DFT results

VF2 (P42/mnm) by DFT-HSE06 → calculated least direct gap 3.64 eV
Fr3Lu(PO4)2 (P-3m1) by DFT-r2SCAN → electron density of states mass 0.38 m_e, effective density of conduction states at 300 K 6e+18 per cm³, distance to the next conduction band 0.86 eV, hole mass 9.8 m_e, hole density of states mass 20 m_e, effective density of valence states at 300 K 2.3e+21 per cm³
Ba2MgAu6Si (R-3m) by DFT-r2SCAN → states at the Fermi level 0.38 per eV per atom
CsCl-type MgRh (Pm-3m) by DFT-r2SCAN → mean Bader basin volume (Mg) 5.1 Å³, mean Bader basin volume (Rh) 24.4 Å³
PuVO5 (C2/c) by DFT-r2SCAN → sizes of spin moments (with spin-orbit coupling, Pu) 2.50 μB, net spin moment (with spin-orbit coupling) 2.85 μB per formula unit
SrTe2F11 (Ibam) by DFT-r2SCAN → largest spin moment within a sphere 0.27 μB, best other order less best altermagnet -1.0 meV per magnetic atom
ScTaN2 (R3m) by DFT-r2SCAN → states at the Fermi level per eV per atom of its element (Sc 3d) 0.011, states at the Fermi level per eV per atom of its element (Ta 5d) 0.004, states at the Fermi level per eV per atom of its element (N 2p) 0.001
quaternary Heusler MnFeCoGa by DFT-r2SCAN → nearest neighbours (Fe–Ga) 2.51 Å, nearest neighbours (Mn–Co) 2.51 Å, nearest neighbours (Mn–Fe) 2.51 Å
Y2CuZn16 (R3m) by DFT-r2SCAN → interband ε2 (3 eV) 21, interband ε2 (5 eV) 6.0
Li3AsSe4 (Pmn21) by DFT-r2SCAN → electron mass (along c) 0.64 m_e, electron mass (along a) 0.71 m_e, electron mass (along b) 5.8 m_e
SrRhPdBi2 (P21/m) by r2SCAN+rVV10 → plasma frequency 4.00 eV, rms Fermi velocity 5.13 ×10⁵ m/s, resistivity times mean free path 16.7 ×10⁻¹⁶ Ω m², lowest plasma frequency 2.93 eV, highest plasma frequency 4.47 eV, resistivity times mean free path along best axis 13.4 ×10⁻¹⁶ Ω m²
C8H7I2NS2 (Pna21) by r2SCAN+rVV10 → energy of formation -0.02 eV per atom
Hf2BTe (R-3m) by DFT-r2SCAN → plasma frequency 4.21 eV, rms Fermi velocity 5.78 ×10⁵ m/s, resistivity times mean free path 16.4 ×10⁻¹⁶ Ω m², lowest plasma frequency 1.62 eV, highest plasma frequency 5.02 eV, resistivity times mean free path along best axis 11.4 ×10⁻¹⁶ Ω m²
Ca2NiRh3Si4 (P-4m2) by DFT-r2SCAN → resistivity times mean free path along worst axis 36.5 ×10⁻¹⁶ Ω m²
YMg15 (P-6m2) by DFT-r2SCAN → unscreened plasma energy of free electrons 4.27 eV, least unscreened plasma energy over polarisations 2.98 eV, lowest plasmon 10.94 eV, plasmonic quality −ε1/ε2 at 633 nm 2.0, sunlight absorbed by an opaque piece 16 %, daylight through a 10 nm film 25 %
Ag5Ga4 (Immm) by DFT-r2SCAN → absorption of a small sphere in water (400 to 700 nm) 9.7 μm²/μm³, absorption of a small sphere in water (700 to 1350 nm) 1.8 μm²/μm³
Hf2FePd (P4/mmm) by DFT-r2SCAN (remark: metallic, and in good metals electrons carry most of the heat) → bulk over shear modulus 2.80, longitudinal sound speed 4.22 km/s, transverse sound speed 2.08 km/s, mean sound speed 2.33 km/s, Debye temperature 270 K, minimum lattice thermal conductivity 0.71 W/(m K)
C8H8AgF3N4O3S (P-1) by r2SCAN+rVV10 → hole mass (at 12° from the normal to the bc plane) 11 m_e, hole mass (at 10° from [01−1]) 28 m_e, hole mass (at 11° from [011]) 38 m_e
Fe3PdPt6 (P21/m) by DFT-r2SCAN → resistivity times mean free path along worst axis 19.1 ×10⁻¹⁶ Ω m², spin polarisation of current 54 %
Ca5Ir2Bi (I4/mcm) by DFT-r2SCAN → resistivity times mean free path along worst axis 55.1 ×10⁻¹⁶ Ω m²
tricopper silicide (Pmmn) by DFT-r2SCAN → nearest neighbours (Cu–Si) 2.50 Å, nearest neighbours (Cu–Cu) 2.51 Å
NaZnMoF6 (P-31c) by r2SCAN+U → mean electron mass 0.64 electron masses
Sc2Ni6P5 (I4/mmm) by DFT-r2SCAN → nearest neighbours (Ni–P) 2.20 Å, nearest neighbours (P–P) 2.20 Å, nearest neighbours (Sc–P) 2.85 Å
Ti4Nb3Bi (P4/mmm) by DFT-r2SCAN → colour CIELAB (L*) 78, colour CIELAB (a*) 1, colour CIELAB (b*) 3, colour CIELAB (C*) 3